DFT results

Task: estimate the r2SCAN+rVV10 result for w-GaN:Lu with Lu at 16.7% of cation sites ((0001) film, ε_xx = ε_yy = +1%, single SQS cell (Ga40Lu8N48)) (remark: this method missed its lab check).
Answer: ion-clamped dielectric constant perpendicular to c 5.70 and ε_∞ parallel to c 5.80

Q: What does scalar-relativistic ωB97M-V give for the Ni–Pd pair (neutral atoms, isolated) (lowest state found, E(AB) − E(A) − E(B)) (remark: not checked against measurements)?
A: The pair potential V(r) at r = 1.3 Å is 30.50 eV, the pair potential V(r) at r = 1.4 Å is 18.70 eV, the pair potential V(r) at r = 1.5 Å is 11.21 eV, the pair potential V(r) at r = 1.6 Å is 6.281 eV, the pair potential V(r) at r = 1.8 Å is 1.256 eV and the pair potential V(r) at r = 2 Å is -0.665 eV.